{"compound": "a vacancy of O at the 180° domain wall on (010) in polar orthorhombic (Pca21) HfO2", "system": "with the tetragonal pattern reversed and the polar layers in register, which is locally Pbca, at -2% biaxial strain across the polar axis, charge +2, defect at (0.25, 0.75, 0.25) of the non-polar parent's cell, 3-fold O site, one defect per 52 Å² of wall", "method": "HSE06 on r2SCAN+rVV10 geometries", "remark": "not checked against measurements; uncorrected for its images' field, which can attract the wall", "energy of attraction between the defect and the domain wall (negative if they repel) [eV]": -0.003, "unsigned energy difference of the defect between the two domains [eV]": 0.002}
{"compound": "oxygen vacancy in amorphous In–Nb–O (In:Nb = 5:1)", "method": "HSE06 (relaxed in HSE06)", "remark": "a learned potential made the glass; not checked against measurements; the RPA puts such levels lower in energy; single trapped electrons weren't searched, and may be lower in hybrids; at some sites another trap is over 1 eV lower", "standard deviation among sites of the +2/0 charge transition level, both charge states confined to one site [eV]": 0.29}
{"compound": "amorphous In-Ga-Zn-O (In:Ga:Zn = 2:3:1)", "system": "Ga atom (neighbours O at 1.80, 1.85 and 1.93 Å; nearest metal In at 2.99 Å; 1.68 Å from the defect) with the most spin in its sphere at an O vacancy with one H 2.3 Å away (charge 0; as H on metal; the missing O was bonded to 2 In and 1 Ga; the metals nearest to the vacant site are Ga at 1.7 Å, In at 1.8 Å, In at 2.5 Å, Ga at 2.9 Å and Zn at 3.1 Å)", "method": "LAK on r2SCAN geometries", "remark": "not checked against measurements; a learned potential made the glass; the isotropic part lacks core polarization; this form is never the stable one in HSE06", "a_iso for ⁶⁹Ga [MHz]": 927, "⁶⁹Ga principal hyperfine coupling (smallest in magnitude) [MHz]": 877, "⁶⁹Ga hyperfine principal value (intermediate in magnitude) [MHz]": 880, "largest-magnitude principal component of the gallium-69 hyperfine interaction [MHz]": 1023}
{"compound": "gas-phase ligand-exchange reaction YCl3 + Al(C2H5)3 → Y(C2H5)Cl2 + Al(C2H5)2Cl", "method": "r2SCAN-D4//ωB97X-D3(BJ)", "remark": "not checked against measurements", "ΔH of reaction at 298 K [kJ/mol]": 45.2}
{"compound": "bare Rh(111)", "system": "band of the skeletal bend at CH bonded to two C and Rh (mixed with the skeletal bend at Rh bonded to two C and 9 Rh; bend of CH bonded to two C and Rh; the highest in wavenumber of 3 such; one mode per cell) at the reacting site after the step RuCp2 → Ru(C5H5)* + C5H5*, 1.0 nm² cell", "method": "GGA-PBEsol", "remark": "not checked against measurements; the product may have lower forms", "IR intensity per cell from the dynamic dipole normal to the surface [km/mol]": 0.0}
{"compound": "GaP", "system": "Ge_P center, spin state with total moment 1 μB for defect charge 0 and 0 μB for defect charge -1", "method": "DD-r2SCAN", "remark": "such values missed their lab check", "effective phonon frequency ħΩ for charge state 0 in the 0/-1 configuration coordinate diagram [meV]": 18, "energy released on relaxing charge state -1 from the equilibrium geometry of charge state 0 to its own [eV]": 0.18, "S (q = -1, from the q = 0 geometry)": 6.6, "effective phonon frequency ħΩ for charge state -1 in the 0/-1 configuration coordinate diagram [meV]": 25, "full width at half maximum of the emission band at 0 K for electron capture at charge 0 [eV]": 0.18}
{"compound": "amorphous In-Ga-Zn-O (In:Ga:Zn = 1:2:1)", "system": "O atom (bonded to 2 In and 1 Ga; 2.83 Å from the defect) at an O vacancy holding one H (charge -1; as H on metal; the missing O was bonded to 1 In and 2 Ga; nearest metals Ga at 1.7 Å, Ga at 2.1 Å, Ga at 2.5 Å, In at 3.2 Å and In at 3.4 Å)", "method": "LAK on r2SCAN geometries", "remark": "such values missed their lab check; a learned potential made the glass; metals trap two of the electrons, and in HSE06 such forms are almost never as stable as charge +1; includes a lasting rearrangement of the glass", "C_Q (e²qQ/h) of ¹⁷O [MHz]": 5.24}
{"compound": "H-terminated Si(100)-(2×1) (one H per dimer atom)", "system": "etch step (*Si)2(*SiH)Si• + CHF3(g) → (*Si)2(*SiH)SiF + CHF2(g) (the dangling bond taking F from CHF3), 1.18 nm² surface cell", "method": "r2SCAN+rVV10", "Si-F distance at the transition state (a bond that the reaction forms) [Å]": 2.00, "fluorine–carbon separation in the transition state for the bond that breaks [Å]": 1.71, "lower bound for the imaginary wavenumber at the transition state [cm^-1]": 695}
{"compound": "O-site N near the a-Al2O3/a-In3GaZn2O8 interface", "system": "a-In3GaZn2O8 side, 6.9 Å from interface 1, local coordination 1 Ga + 1 In + 2 Zn", "method": "HISS", "remark": "one site in one model; shallow levels aren't counted; includes a wider rearrangement of the stack; a more oxidized form may be more stable", "stable charge state at the VBM of amorphous In3GaZn2O8 [e]": 5, "stable charge state with the Fermi level at the conduction band minimum of a-In3GaZn2O8 [e]": -1}
{"compound": "Pt(111) substrate under thermal ALD cycles of MeCpPtMe3 followed by CH3OH", "system": "doses: 10 Pa for 2 s then 100 Pa for 10 s, with 5 s purges", "method": "a mean-field microkinetic model on r2SCAN+rVV10//rev-vdW-DF2 (worse than guessing on published processes)", "remark": "this model missed its lab check; the model has no sink for the precursor's carbon, so any that stays limits growth; no growth of Pt, with solid C favoured; that may be false, as this functional puts deposition too far uphill", "net number of Pt atoms deposited per unit area per cycle at 100 °C [atoms/nm²]": 0.00, "net number of Pt atoms deposited per unit area per cycle at 200 °C [atoms/nm²]": 0.00, "net number of Pt atoms deposited per unit area per cycle at 300 °C [atoms/nm²]": 0.00, "net number of Pt atoms deposited per unit area per cycle at 400 °C [atoms/nm²]": 0.00}
{"compound": "reaction Ir(cod)(Cp)* + O* → Ir(cyclo[CCHCHCHCH])(cod)* + OH* on Ir(211)", "system": "cod: 1,5-cyclooctadiene", "method": "rev-vdW-DF2", "remark": "this method puts whole depositions too far uphill; an adsorbate's ring lies on the surface, and has nearly left its metal", "reaction energy at infinite separation of the adsorbed species [eV]": -1.19}
{"compound": "hafnon (HfSiO4)", "system": "F_O–Ti_Hf, charge -1, spin 1, about Cs symmetry, nucleus: Si with 4 O at 1.61 to 1.64 Å, 3.61 Å from the atom with the most spin", "method": "HSE06 hybrid DFT", "remark": "the isotropic part lacks core polarization", "isotropic hyperfine constant a(²⁹Si) [MHz]": -2.27, "²⁹Si dipolar hyperfine coupling T (A∥ = a_iso + 2T) [MHz]": -0.31}
{"compound": "amorphous In-Ga-Zn-O (In:Ga:Zn = 1:3:6)", "system": "Zn atom (bonded to 4 O; to 5 O without the defect; 3.13 Å from the defect) at interstitial H (charge +1; as a hydroxyl; nearest metals Ga at 2.4 Å, Zn at 2.6 Å, Zn at 2.6 Å, Ga at 2.8 Å and Zn at 3.1 Å)", "method": "r2SCAN meta-GGA", "remark": "such values missed their lab check; a learned potential made the glass", "C_Q (e²qQ/h) of ⁶⁷Zn [MHz]": 15.2, "quadrupole asymmetry parameter η": 0.79}
{"compound": "cubic BAs", "system": "migration of the palladium interstitial, path: the lowest for long-range travel, charge 0", "method": "GGA-PBEsol", "remark": "not checked against measurements", "Tr(ΔP)/3 between saddle and orientation-averaged ground state, positive for expansion [eV]": -1.1}
{"compound": "aqueous Sc-O scission with H2O2 as the etching species (no O-O cleavage, Sc(OH)2(H2O)-OSc(OH)2(H2O) cluster for Sc2O3)", "system": "3 extra explicit H2O, [etchant] = 1 M, incoming ligand coordinates to the metal first", "method": "PBE0-D3(BJ)/SMD//B3LYP-D4", "remark": "this method missed its lab check; in ωB97M-V/SMD it lies below a neighboring minimum, so is no barrier from that side; includes the metal's uptake of water; the metal may hold too few waters; forms with a further bridge, which can be much lower, were left out", "ΔG of TS2 vs. separated reactants (H transfer, 25 °C) [kJ/mol]": -62.4}
{"compound": "cubic BN (F-43m) with Be on 1.56% of the B sites (1.3×10²¹ cm⁻³)", "system": "periodic array of neutral dopants, at the undoped r2SCAN lattice, no spin-orbit coupling", "method": "r2SCAN meta-GGA", "remark": "not checked against measurements", "ratio of doped to pristine band group velocity at the Fermi level, with supercell folding corrected for": 0.92, "spectral weight of the band crossing EF after unfolding [%]": 88, "Be-projected weight of the band at EF [%]": 2.0, "wavefunction weight of the undoped band on the replaced atom at kF [%]": 0.2}
{"compound": "amorphous In-Ga-Zn oxide (In:Ga:Zn = 10:1:1)", "system": "In atom (bonded to 5 O and 1 H; to 5 O without the defect; 2.07 Å from the defect) at an O vacancy with one H 2.5 Å away (charge -1; as H on metal; the missing O was bonded to 2 In and 1 Ga; the metals nearest to the vacant site are In at 1.4 Å, Ga at 1.6 Å, In at 2.2 Å, In at 3.2 Å and In at 3.5 Å)", "method": "r2SCAN meta-GGA", "remark": "such values missed their lab check, which had only other elements; a learned potential made the glass; metals trap two of the electrons, and in HSE06 such forms are almost never as stable as charge +1", "¹¹⁵In NQCC (C_Q) [MHz]": -201, "quadrupole asymmetry parameter η": 0.67}
{"compound": "perovskite BaTiO3:Pb (6 Pb_Ba per 8 f.u.)", "system": "single stress-free SQS cell, P4mm", "method": "DD-PBE0 on r2SCAN+rVV10 geometries", "remark": "not checked against measurements", "calculated Eg [eV]": 2.81}
{"compound": "gas-phase dissociative ionization e⁻ + ZrCp(NMe2)2 → ZrCp(NMe2) + NMe2⁺ (rearranged) + 2 e⁻", "method": "r2SCAN-D4//ωB97X-D3(BJ)", "remark": "not checked against measurements", "thermodynamic threshold (T = 0 K) [eV]": 9.60}
{"compound": "rock salt AlN with Li on 8.33% of the cation sites and Si on 16.7% of the cation sites", "system": "stress-free, one quasi-random Al36Si8Li4N48 cell", "method": "HSE06 on r2SCAN+rVV10 geometries", "remark": "the same calculation in r2SCAN+rVV10 missed its lab check", "energy relative to the wurtzite phase [meV per formula unit]": 337.3}
{"compound": "CH4 adsorbate on the W-terminated face of bare WC(0001)", "system": "intact molecule, surface coverage 1.14 nm^-2", "method": "vdW-DF2", "remark": "the same calculation in r2SCAN+rVV10 missed its lab check", "binding energy to the surface (negative if bound) [eV]": -0.12}
{"compound": "α-Al2O3 (surface orientation (1-102), no adsorbates)", "system": "ordered monolayer of the sulfonic acid C4H10O3S (R-SO3H → RSO3* + H*, R = butyl, H* on a surface anion), 4.11 molecules/nm², 1 per cell", "method": "rev-vdW-DF2", "N_gauche in the tails [per cell]": 0, "average number of bonds to the surface [per molecule]": 2, "average O–Al bond length (molecule–surface) [Å]": 1.90}
{"compound": "gaseous NFBr", "system": "name: bromofluoronitrogen", "method": "binary-encounter-Bethe (BEB) theory on G0W0 levels//ωB97X-D3(BJ)", "remark": "not checked against measurements", "total electron impact ionisation cross-section at 100 eV [Å²]": 6.59, "total electron impact ionisation cross-section at 200 eV [Å²]": 5.45, "total electron impact ionisation cross-section at 500 eV [Å²]": 3.32, "total electron impact ionisation cross-section at 1000 eV [Å²]": 2.04}
{"compound": "β-Si3N4(0001) with 6.0 NH2 and 6.0 NH per nm²", "system": "band of the antisymmetric Hf-N stretch of NH2 bonded to Hf (mixed with the rock of NH2 bonded to Hf; one mode per cell) at the reacting site after the step N-Hf(NH2)(NEtMe)2* + NH3 → N-Hf(NH2)2(NEtMe)* + HNEtMe (earlier: Hf(NEtMe)4 binds at N-H and loses NEtMe as HNEtMe, then NH3 replaces the grafted group's NEtMe with NH2, releasing HNEtMe), 1.5 nm² cell", "method": "r2SCAN+rVV10", "remark": "the product may have lower forms", "bond length averaged over the stretching bonds [Å]": 2.086, "Cartesian interatomic force constant along the bond [eV/Å²]": 14.5}